Calculated properties

Formula & Symmetry & Functional & Result \\
\hline
ScHf2Fe4Ge4 & Immm & r2SCAN & Ge 4s orbital occupancy per atom 1.4; occupied Ge 4s band center relative to the Fermi level -9.58 eV; Ge 4p orbital occupancy per atom 3.2; occupied Ge 4p band center relative to the Fermi level -3.66 eV \\
Ag8 Sc2 Zn1 & C2/m, No. 12 & r2SCAN & Sc 3d orbital occupancy per atom 1.9; occupied Sc 3d band center relative to the Fermi level -2.02 eV; Ag 4d orbital occupancy per atom 9.8; occupied Ag 4d band center relative to the Fermi level -5.08 eV; Zn 3d orbital occupancy per atom 10; occupied Zn 3d band center relative to the Fermi level -7.54 eV \\
Al1 O5 Ti1 Y1 & Pbam, No. 55 & r2SCAN & O 2p orbital occupancy per atom 5.0; normalized first moment of the occupied O 2p projected density of states about the VBM -2.14 eV \\
K3 O4 Sb1 & P2/c, No. 13 & r2SCAN & O 2p orbital occupancy per atom 5.2; normalized first moment of the occupied O 2p projected density of states about the VBM -1.51 eV \\
filled skutterudite Co4SnSb12 & - & r2SCAN & Sb 5s orbital occupancy per atom 1.7; occupied Sb 5s band center relative to the Fermi level -9.54 eV; Sb 5p orbital occupancy per atom 3.3; occupied Sb 5p band center relative to the Fermi level -3.47 eV \\
ordered Ba0.75Sr0.125Ca0.125 & Amm2, No. 38 & r2SCAN & Ba 5p orbital occupancy per atom 6.0; occupied Ba 5p band center relative to the Fermi level -14.60 eV \\
ordered SrTe0.5Se0.25S0.25 & P2/m, No. 10 & r2SCAN+rVV10 & Te 5s orbital occupancy per atom 1.8; normalized first moment of the occupied Te 5s projected density of states about the VBM -9.69 eV; Te 5p orbital occupancy per atom 5.4; normalized first moment of the occupied Te 5p projected density of states about the VBM -1.24 eV; Se 4p orbital occupancy per atom 5.4; normalized first moment of the occupied Se 4p projected density of states about the VBM -1.84 eV \\
Mo3PtGaN & P213 & r2SCAN & Mo 4d orbital occupancy per atom 5.0; occupied Mo 4d band center relative to the Fermi level -3.25 eV; Pt 5d orbital occupancy per atom 8.9; occupied Pt 5d band center relative to the Fermi level -4.37 eV; Ga 4s orbital occupancy per atom 1.1; occupied Ga 4s band center relative to the Fermi level -8.23 eV \\
AgCuIn2S4 & I-42m & r2SCAN & Ag 4d orbital occupancy per atom 9.8; normalized first moment of the occupied Ag 4d projected density of states about the VBM -3.45 eV; Cu 3d orbital occupancy per atom 9.7; normalized first moment of the occupied Cu 3d projected density of states about the VBM -1.52 eV; In 5s orbital occupancy per atom 1.0; normalized first moment of the occupied In 5s projected density of states about the VBM -7.06 eV \\
Ga1 Sc1 Zn1 Zr1 & F-43m, No. 216 & r2SCAN & Ga 4s orbital occupancy per atom 1.2; occupied Ga 4s band center relative to the Fermi level -6.84 eV; Ga 4p orbital occupancy per atom 2.7; occupied Ga 4p band center relative to the Fermi level -2.54 eV \\
Cd(NH3)2B6O10N2H6 & Fdd2 & r2SCAN+rVV10 & N 2p orbital occupancy per atom 4.3; normalized first moment of the occupied N 2p projected density of states about the VBM -5.32 eV; H 1s orbital occupancy per atom 0.5; normalized first moment of the occupied H 1s projected density of states about the VBM -6.40 eV \\
Ag2 Ba1 S2 & P-3m1, No. 164 & r2SCAN & Ag 4d orbital occupancy per atom 9.9; normalized first moment of the occupied Ag 4d projected density of states about the VBM -3.24 eV; Ba 5p orbital occupancy per atom 6.0; normalized first moment of the occupied Ba 5p projected density of states about the VBM -12.42 eV; S 3p orbital occupancy per atom 5.2; normalized first moment of the occupied S 3p projected density of states about the VBM -2.41 eV \\
Ca2GdRuO6 & Pc & r2SCAN & O 2p orbital occupancy per atom 5.0; normalized first moment of the occupied O 2p projected density of states about the VBM -2.50 eV \\
zirconium digermanide & Fddd, No. 70 & r2SCAN & Zr 4d orbital occupancy per atom 3.2; occupied Zr 4d band center relative to the Fermi level -2.13 eV; Ge 4s orbital occupancy per atom 1.4; occupied Ge 4s band center relative to the Fermi level -8.29 eV; Ge 4p orbital occupancy per atom 2.7; occupied Ge 4p band center relative to the Fermi level -3.09 eV \\
tetragonal LaOF & P4/nmm & r2SCAN & F 2p orbital occupancy per atom 5.5; normalized first moment of the occupied F 2p projected density of states about the VBM -3.67 eV \\
I6 O18 Rb2 Ti1 & R-3, No. 148 & r2SCAN & Rb 4p orbital occupancy per atom 6.0; normalized first moment of the occupied Rb 4p projected density of states about the VBM -8.10 eV; Ti 3d orbital occupancy per atom 1.9; normalized first moment of the occupied Ti 3d projected density of states about the VBM -3.55 eV; I 5p orbital occupancy per atom 2.2; normalized first moment of the occupied I 5p projected density of states about the VBM -5.01 eV \\